Simulation summary

Compound & Space group & Theory & ε2 at 3 eV excluding the intraband (Drude) term & ε2 at 5 eV excluding the intraband (Drude) term \\
\hline
CaNi2Si3 & No. 12 & r²SCAN & 12 & 9.2 \\